First-principles data

Calculations on vacancy-compensated Sr-doped Pca2₁ HfO2, Sr on 3.12% of cation sites and vacancies on 1.56% of O sites ((111) film at 0% biaxial strain, one quasi-random Hf31SrO63 cell, single domain, axis 1 the long one and 3 along the polarization as counted from fluorite) with r2SCAN+rVV10 yield a clamped-ion contribution to the piezoelectric constant e33 of 0.58 C m⁻², a piezoelectric tensor component e33, internal-displacement contribution of -1.97 C m⁻² and an unrelaxed-ion elastic constant C33 of 441 GPa.

With r2SCAN+rVV10, we obtain for polar orthorhombic (Pca21) Hf0.5Zr0.5O2 with Ga on 12.5% of the cation sites and compensating vacancies on 3.12% of the O sites ((111) film at +2% biaxial strain, one quasi-random Hf14Zr14Ga4O62 cell, single domain, axis 1 the long one and 3 along the polarization as counted from fluorite) (remark: the polar phase is strongly distorted) a clamped-ion contribution to the piezoelectric constant e33 of 0.38 C m⁻², a piezoelectric tensor component e33, internal-displacement contribution of -1.91 C m⁻² and an unrelaxed-ion elastic constant C33 of 424 GPa.

With r2SCAN+rVV10, we obtain for polar Pca2₁ Hf0.5Zr0.5O2 with cation-site fractions of 6.25% Y and 6.25% Ta ((001) film at -2% biaxial strain, one quasi-random Hf14Zr14Y2Ta2O64 cell, single domain, axis 1 the long one and 3 along the polarization as counted from fluorite) a clamped-ion contribution to the piezoelectric constant e33 of 0.68 C m⁻², a piezoelectric tensor component e33, internal-displacement contribution of -1.60 C m⁻² and an unrelaxed-ion elastic constant C33 of 454 GPa.

With r2SCAN+rVV10, we obtain for La-doped wurtzite AlN with La on 8.33% of cation sites ((0001) film at 0% biaxial strain, one quasi-random Al44La4N48 cell, single domain) a clamped-ion contribution to the piezoelectric constant e33 of -0.54 C m⁻², a piezoelectric tensor component e33, internal-displacement contribution of 2.04 C m⁻² and an unrelaxed-ion elastic constant C33 of 430 GPa.

With r2SCAN+rVV10, we obtain for wurtzite Al0.67Sc0.33N with Mg on 4.17% of the cation sites and Hf on 4.17% of the cation sites (stress-free, one quasi-random Al28Sc16Hf2Mg2N48 cell, single domain) a clamped-ion contribution to the piezoelectric constant e33 of -0.49 C m⁻², a piezoelectric tensor component e33, internal-displacement contribution of 3.21 C m⁻² and an unrelaxed-ion elastic constant C33 of 350 GPa.

With r2SCAN+rVV10, we obtain for polar orthorhombic (Pca21) ZrO2 with Sr on 6.25% of the cation sites and compensating vacancies on 3.12% of the O sites ((001) film at 0% biaxial strain, one quasi-random Zr30Sr2O62 cell, single domain, axis 1 the long one and 3 along the polarization as counted from fluorite) a clamped-ion contribution to the piezoelectric constant e33 of 0.55 C m⁻², a piezoelectric tensor component e33, internal-displacement contribution of -2.14 C m⁻² and an unrelaxed-ion elastic constant C33 of 399 GPa.

Calculations on wurtzite Ga0.75Sc0.25N with In on 12.5% of the cation sites (stress-free, one quasi-random Ga30Sc12In6N48 cell, single domain) with r2SCAN+rVV10 yield a clamped-ion contribution to the piezoelectric constant e33 of -0.87 C m⁻², a piezoelectric tensor component e33, internal-displacement contribution of 2.40 C m⁻² and an unrelaxed-ion elastic constant C33 of 365 GPa.

Calculations on polar orthorhombic (Pca2_1) ZrO2, Ga on 6.25% of cation sites, Sc on 6.25% of cation sites, compensating O vacancies on 3.12% of O sites (stress-free, one quasi-random Zr28Ga2Sc2O62 cell, single domain, axis 1 the long one and 3 along the polarization as counted from fluorite) with r2SCAN+rVV10 (remark: the polar phase is strongly distorted; functionals disagree widely) yield a clamped-ion contribution to the piezoelectric constant e33 of 0.46 C m⁻² and a piezoelectric tensor component e33, internal-displacement contribution of -2.50 C m⁻².

Calculations on polar orthorhombic (Pca21) HfO2 with Al on 3.12% of the cation sites and F on 1.56% of the anion sites (stress-free, one quasi-random Hf31AlO63F cell, single domain, axis 1 the long one and 3 along the polarization as counted from fluorite) with r2SCAN+rVV10 yield a clamped-ion contribution to the piezoelectric constant e33 of 0.59 C m⁻², a piezoelectric tensor component e33, internal-displacement contribution of -2.01 C m⁻² and an unrelaxed-ion elastic constant C33 of 454 GPa.

Calculations on vacancy-compensated Sc-doped Pca2₁ Hf0.5Zr0.5O2, Sc on 12.5% of cation sites and vacancies on 3.12% of O sites ((001) film at -2% biaxial strain, one quasi-random Hf14Zr14Sc4O62 cell, single domain, axis 1 the long one and 3 along the polarization as counted from fluorite) with r2SCAN+rVV10 (remark: the polar phase is strongly distorted; functionals disagree widely) yield a clamped-ion contribution to the piezoelectric constant e33 of 0.52 C m⁻² and a piezoelectric tensor component e33, internal-displacement contribution of 0.33 C m⁻².

Calculations on polar orthorhombic (Pca21) Hf0.5Zr0.5O2 with N on 1.56% of the anion sites and F on 1.56% of the anion sites (stress-free, one quasi-random Hf16Zr16O62NF cell, single domain, axis 1 the long one and 3 along the polarization as counted from fluorite) with r2SCAN+rVV10 yield a clamped-ion contribution to the piezoelectric constant e33 of 0.62 C m⁻², a piezoelectric tensor component e33, internal-displacement contribution of -2.00 C m⁻² and an unrelaxed-ion elastic constant C33 of 439 GPa.

With r2SCAN+rVV10, we obtain for wurtzite GaN with Sc on 8.33% of the cation sites ((0001) film at -3% biaxial strain, one quasi-random Ga44Sc4N48 cell, single domain) a clamped-ion contribution to the piezoelectric constant e33 of -1.00 C m⁻², a piezoelectric tensor component e33, internal-displacement contribution of 1.51 C m⁻² and an unrelaxed-ion elastic constant C33 of 489 GPa.

With r2SCAN+rVV10, we obtain for polar orthorhombic (Pca21) HfO2 ((101) film at -3% biaxial strain, single domain, axis 1 the long one and 3 along the polarization as counted from fluorite) a clamped-ion contribution to the piezoelectric constant e33 of 0.63 C m⁻², a piezoelectric tensor component e33, internal-displacement contribution of -2.50 C m⁻² and an unrelaxed-ion elastic constant C33 of 478 GPa.

With r2SCAN+rVV10, we obtain for wurtzite AlN with In on 8.33% of the cation sites ((0001) film at +1% biaxial strain, one quasi-random Al44In4N48 cell, single domain) a clamped-ion contribution to the piezoelectric constant e33 of -0.43 C m⁻², a piezoelectric tensor component e33, internal-displacement contribution of 2.05 C m⁻² and an unrelaxed-ion elastic constant C33 of 442 GPa.

With r2SCAN+rVV10, we obtain for polar orthorhombic (Pca2_1) Hf0.5Zr0.5O2, Gd on 12.5% of cation sites, Ce on 6.25% of cation sites, compensating O vacancies on 3.12% of O sites (stress-free, one quasi-random Hf13Zr13Gd4Ce2O62 cell, single domain, axis 1 the long one and 3 along the polarization as counted from fluorite) (remark: the polar phase is strongly distorted; a more distorted form of the stress-free polar phase is lower; functionals disagree widely) a clamped-ion contribution to the piezoelectric constant e33 of 0.40 C m⁻² and a piezoelectric tensor component e33, internal-displacement contribution of -1.60 C m⁻².

With r2SCAN+rVV10, we obtain for Ga and La co-doped wurtzite AlN (8.33% and 8.33% of cation sites, respectively) (stress-free, one quasi-random Al40Ga4La4N48 cell, single domain) a clamped-ion contribution to the piezoelectric constant e33 of -0.56 C m⁻², a piezoelectric tensor component e33, internal-displacement contribution of 2.06 C m⁻² and an unrelaxed-ion elastic constant C33 of 429 GPa.

With r2SCAN+rVV10, we obtain for the polar Pca2₁ phase of Hf0.5Zr0.5O2 with 12.5 cat.% Ce ((001) film at -2% biaxial strain, one quasi-random Hf14Zr14Ce4O64 cell, single domain, axis 1 the long one and 3 along the polarization as counted from fluorite) a clamped-ion contribution to the piezoelectric constant e33 of 0.67 C m⁻², a piezoelectric tensor component e33, internal-displacement contribution of -1.65 C m⁻² and an unrelaxed-ion elastic constant C33 of 445 GPa.

Calculations on In and Y co-doped wurtzite AlN (16.7% and 16.7% of cation sites, respectively) (stress-free, one quasi-random Al32In8Y8N48 cell, single domain) with r2SCAN+rVV10 yield a clamped-ion contribution to the piezoelectric constant e33 of -0.57 C m⁻², a piezoelectric tensor component e33, internal-displacement contribution of 2.22 C m⁻² and an unrelaxed-ion elastic constant C33 of 384 GPa.

Calculations on w-AlN:La with La at 16.7% of cation sites, located in every other (0001) cation plane (stress-free, Al40La8N48 cell, single domain) with r2SCAN+rVV10 yield a clamped-ion contribution to the piezoelectric constant e33 of -0.62 C m⁻², a piezoelectric tensor component e33, internal-displacement contribution of 1.73 C m⁻² and an unrelaxed-ion elastic constant C33 of 409 GPa.

Calculations on La-doped wurtzite Al0.83Sc0.17N with La on 16.7% of cation sites (stress-free, one quasi-random Al32Sc8La8N48 cell, single domain) with r2SCAN+rVV10 yield a clamped-ion contribution to the piezoelectric constant e33 of -0.63 C m⁻², a piezoelectric tensor component e33, internal-displacement contribution of 2.54 C m⁻² and an unrelaxed-ion elastic constant C33 of 350 GPa.

With r2SCAN+rVV10, we obtain for Ga-doped wurtzite Al0.67Sc0.33N with Ga on 16.7% of cation sites (stress-free, one quasi-random Al24Sc16Ga8N48 cell, single domain) a clamped-ion contribution to the piezoelectric constant e33 of -0.61 C m⁻², a piezoelectric tensor component e33, internal-displacement contribution of 2.94 C m⁻² and an unrelaxed-ion elastic constant C33 of 364 GPa.

With r2SCAN+rVV10, we obtain for vacancy-compensated Be-doped Pca2₁ ZrO2, Be on 3.12% of cation sites and vacancies on 1.56% of O sites ((001) film at +2% biaxial strain, one quasi-random Zr31BeO63 cell, single domain, axis 1 the long one and 3 along the polarization as counted from fluorite) a clamped-ion contribution to the piezoelectric constant e33 of 0.57 C m⁻², a piezoelectric tensor component e33, internal-displacement contribution of -3.91 C m⁻² and an unrelaxed-ion elastic constant C33 of 403 GPa.

With r2SCAN+rVV10, we obtain for wurtzite GaN in which Zn replaces 2.08% of the cations and O replaces 2.08% of the anions (stress-free, one quasi-random Ga47ZnN47O cell, single domain) a clamped-ion contribution to the piezoelectric constant e33 of -0.86 C m⁻², a piezoelectric tensor component e33, internal-displacement contribution of 1.66 C m⁻² and an unrelaxed-ion elastic constant C33 of 462 GPa.

With r2SCAN+rVV10, we obtain for polar orthorhombic (Pca21) Hf0.5Zr0.5O2 with Sc on 12.5% of the cation sites and Ta on 12.5% of the cation sites (stress-free, one quasi-random Hf12Zr12Sc4Ta4O64 cell, single domain, axis 1 the long one and 3 along the polarization as counted from fluorite) a clamped-ion contribution to the piezoelectric constant e33 of 0.64 C m⁻², a piezoelectric tensor component e33, internal-displacement contribution of -2.16 C m⁻² and an unrelaxed-ion elastic constant C33 of 442 GPa.